r2SCAN meta-GGA predicts that hexagonal IrMo4Zr9 (space group P63/mmc) has a principal EFG component Vzz at the Ir site of 35.9 ×10²¹ V/m², an EFG asymmetry parameter η at the Ir site of 0.00, a modulus of the iridium nuclear quadrupole coupling e²Qq/h of 709 MHz and a highest zero-field quadrupole resonance frequency of the Ir nuclei of 354 MHz.
r2SCAN meta-GGA predicts that hexagonal Pt2EuCa3Si6 (space group P6/mmm) has a principal EFG component Vzz at the Eu site of 0.10 ×10²¹ V/m².
r2SCAN meta-GGA gives orthorhombic AuPdHf (space group Cmmm) a principal EFG component Vzz at the Au site of -9.43 ×10²¹ V/m² and an EFG asymmetry parameter η at the Au site of 0.50.
r2SCAN meta-GGA predicts that orthorhombic SnLa12Si5 (space group Immm) has a principal EFG component Vzz at the Sn site of 10.4 ×10²¹ V/m² and an EFG asymmetry parameter η at the Sn site of 0.24.
r2SCAN meta-GGA predicts that triclinic IrHf6N (space group P-1) has a principal EFG component Vzz at the Ir site of 22.4 ×10²¹ V/m², an EFG asymmetry parameter η at the Ir site of 0.31, a modulus of the iridium nuclear quadrupole coupling e²Qq/h of 442 MHz and a highest zero-field quadrupole resonance frequency of the Ir nuclei of 225 MHz.
r2SCAN meta-GGA predicts that orthorhombic AuCoTa (space group Cmcm) has a principal EFG component Vzz at the Au site of -15.5 ×10²¹ V/m², an EFG asymmetry parameter η at the Au site of 0.21, a modulus of the gold nuclear quadrupole coupling e²Qq/h of 205 MHz and a highest zero-field quadrupole resonance frequency of the Au nuclei of 103 MHz.
r2SCAN+rVV10 predicts that orthorhombic GaAg2Ba6 (space group Fmmm) has a principal EFG component Vzz at the Ag site of 0.45 ×10²¹ V/m², an EFG asymmetry parameter η at the Ag site of 0.95, a principal EFG component Vzz at the Ga site of -0.83 ×10²¹ V/m², an EFG asymmetry parameter η at the Ga site of 0.61, a modulus of the gallium nuclear quadrupole coupling e²Qq/h of 3.44 MHz and a highest zero-field quadrupole resonance frequency of the Ga nuclei of 1.82 MHz.
r2SCAN meta-GGA gives orthorhombic Ga9Co2Ca3 (space group Immm) a principal EFG component Vzz at the Co site of 2.97 ×10²¹ V/m², an EFG asymmetry parameter η at the Co site of 0.13, a modulus of the cobalt nuclear quadrupole coupling e²Qq/h of 30.1 MHz and a highest zero-field quadrupole resonance frequency of the Co nuclei of 6.45 MHz.
r2SCAN meta-GGA predicts that CsNa4Hg3F12 (space group Im-3) has a principal EFG component Vzz at the Hg site of 44.3 ×10²¹ V/m².
r2SCAN meta-GGA predicts that rhombohedral ZnIr3Y2 (space group R-3m) has a principal EFG component Vzz at the Ir site of -27.8 ×10²¹ V/m², an EFG asymmetry parameter η at the Ir site of 0.82, a modulus of the iridium nuclear quadrupole coupling e²Qq/h of 549 MHz and a highest zero-field quadrupole resonance frequency of the Ir nuclei of 304 MHz.
r2SCAN meta-GGA gives orthorhombic PtIrNbTa (space group Pmmm) a principal EFG component Vzz at the Ta site of -2.22 ×10²¹ V/m², an EFG asymmetry parameter η at the Ta site of 0.76, a modulus of the tantalum nuclear quadrupole coupling e²Qq/h of 170 MHz, a highest zero-field quadrupole resonance frequency of the Ta nuclei of 34.2 MHz and an EFG asymmetry parameter η at the Nb site of 0.32.
r2SCAN meta-GGA predicts that monoclinic Ga2CuSr8 (space group C2/m) has a principal EFG component Vzz at the Cu site of 1.70 ×10²¹ V/m², an EFG asymmetry parameter η at the Cu site of 0.93, a modulus of the copper nuclear quadrupole coupling e²Qq/h of 9.05 MHz, a highest zero-field quadrupole resonance frequency of the Cu nuclei of 5.14 MHz, a principal EFG component Vzz at the Ga site of -5.05 ×10²¹ V/m² and an EFG asymmetry parameter η at the Ga site of 0.67.
r2SCAN meta-GGA predicts that cubic ZnFr3F6 (space group Fm-3m) has a principal EFG component Vzz at the Zn site of 0.00 ×10²¹ V/m².
r2SCAN meta-GGA gives tetragonal ZnPtTi2 (space group I4/mmm) a principal EFG component Vzz at the Pt site of -27.3 ×10²¹ V/m² and an EFG asymmetry parameter η at the Pt site of 0.00.
r2SCAN+rVV10 gives Rb3PaU3Se8 (space group R-3m) a principal EFG component Vzz at the Rb site of -4.41 ×10²¹ V/m², an EFG asymmetry parameter η at the Rb site of 0.40, a modulus of the rubidium nuclear quadrupole coupling e²Qq/h of 14.2 MHz and a highest zero-field quadrupole resonance frequency of the Rb nuclei of 7.30 MHz.
r2SCAN meta-GGA gives hexagonal PtPdMg4Si2 (space group P-6m2) a principal EFG component Vzz at the Pt site of 18.2 ×10²¹ V/m² and an EFG asymmetry parameter η at the Pt site of 0.00.
r2SCAN meta-GGA predicts that orthorhombic Al3AuLa2 (space group Fmmm) has a principal EFG component Vzz at the Au site of 45.8 ×10²¹ V/m², an EFG asymmetry parameter η at the Au site of 0.01, a modulus of the gold nuclear quadrupole coupling e²Qq/h of 605 MHz and a highest zero-field quadrupole resonance frequency of the Au nuclei of 303 MHz.
r2SCAN meta-GGA gives CaYAuSi3 (space group Fmmm) a principal EFG component Vzz at the Au site of 25.8 ×10²¹ V/m², an EFG asymmetry parameter η at the Au site of 0.02, a modulus of the gold nuclear quadrupole coupling e²Qq/h of 341 MHz and a highest zero-field quadrupole resonance frequency of the Au nuclei of 170 MHz.
r2SCAN meta-GGA gives rhombohedral Ir3S8 (space group R-3) a principal EFG component Vzz at the Ir site of -3.95 ×10²¹ V/m², an EFG asymmetry parameter η at the Ir site of 0.82, a modulus of the iridium nuclear quadrupole coupling e²Qq/h of 78.0 MHz and a highest zero-field quadrupole resonance frequency of the Ir nuclei of 43.1 MHz.
r2SCAN meta-GGA gives Ba2PbIrO6 (space group C2/m) a principal EFG component Vzz at the Ir site of 1.99 ×10²¹ V/m², an EFG asymmetry parameter η at the Ir site of 0.62, a modulus of the iridium nuclear quadrupole coupling e²Qq/h of 39.2 MHz and a highest zero-field quadrupole resonance frequency of the Ir nuclei of 20.8 MHz.
r2SCAN meta-GGA gives rhombohedral IrCa4O6 (space group R-3c) a principal EFG component Vzz at the Ir site of -26.4 ×10²¹ V/m², an EFG asymmetry parameter η at the Ir site of 0.69, a modulus of the iridium nuclear quadrupole coupling e²Qq/h of 520 MHz and a highest zero-field quadrupole resonance frequency of the Ir nuclei of 280 MHz.
r2SCAN meta-GGA gives MgPtZn3 (space group Cmcm) a principal EFG component Vzz at the Pt site of -11.0 ×10²¹ V/m² and an EFG asymmetry parameter η at the Pt site of 0.77.
r2SCAN+rVV10 predicts that triclinic C13H12HgN8 (space group P-1) has a principal EFG component Vzz at the Hg site of -36.0 ×10²¹ V/m², an EFG asymmetry parameter η at the Hg site of 0.55, a modulus of the mercury nuclear quadrupole coupling e²Qq/h of 337 MHz and a highest zero-field quadrupole resonance frequency of the Hg nuclei of 177 MHz.
r2SCAN meta-GGA predicts that orthorhombic InIr2RhMg2Y3 (space group Amm2) has a principal EFG component Vzz at the Ir site of 18.9 ×10²¹ V/m², an EFG asymmetry parameter η at the Ir site of 0.66, a modulus of the iridium nuclear quadrupole coupling e²Qq/h of 372 MHz and a highest zero-field quadrupole resonance frequency of the Ir nuclei of 199 MHz.
r2SCAN meta-GGA predicts that tetragonal Al4Au4Ba (space group I4/m) has a principal EFG component Vzz at the Au site of 33.7 ×10²¹ V/m² and an EFG asymmetry parameter η at the Au site of 0.24.
r2SCAN+rVV10 gives trigonal UHgTlCl6 (space group P-31c) a principal EFG component Vzz at the Hg site of 2.48 ×10²¹ V/m², an EFG asymmetry parameter η at the Hg site of 0.01, a modulus of the mercury nuclear quadrupole coupling e²Qq/h of 23.2 MHz and a highest zero-field quadrupole resonance frequency of the Hg nuclei of 11.6 MHz.
r2SCAN+rVV10 predicts that triclinic PaNiHgSe3 (space group P-1) has a principal EFG component Vzz at the Hg site of 2.38 ×10²¹ V/m², an EFG asymmetry parameter η at the Hg site of 0.69, a modulus of the mercury nuclear quadrupole coupling e²Qq/h of 22.3 MHz and a highest zero-field quadrupole resonance frequency of the Hg nuclei of 12.0 MHz.
r2SCAN meta-GGA predicts that hexagonal OsRbO3 (space group P63/mmc) has a principal EFG component Vzz at the Os site of -12.6 ×10²¹ V/m² and an EFG asymmetry parameter η at the Os site of 0.00.
r2SCAN meta-GGA predicts that rhombohedral Pt6PdNi2Ca3 (space group R-3m) has a principal EFG component Vzz at the Pt site of -23.7 ×10²¹ V/m² and an EFG asymmetry parameter η at the Pt site of 0.26.
r2SCAN meta-GGA predicts that monoclinic Au4SrBa8 (space group C2/m) has a principal EFG component Vzz at the Sr site of 1.16 ×10²¹ V/m², an EFG asymmetry parameter η at the Sr site of 0.43, a modulus of the strontium nuclear quadrupole coupling e²Qq/h of 8.53 MHz and a highest zero-field quadrupole resonance frequency of the Sr nuclei of 1.40 MHz.
r2SCAN meta-GGA gives tetragonal Pt2RhNi (space group P4/mmm) a principal EFG component Vzz at the Pt site of -4.20 ×10²¹ V/m² and an EFG asymmetry parameter η at the Pt site of 0.42.
r2SCAN meta-GGA predicts that hexagonal Sn2In3PtY3 (space group P-62m) has a principal EFG component Vzz at the Pt site of -1.88 ×10²¹ V/m² and an EFG asymmetry parameter η at the Pt site of 0.00.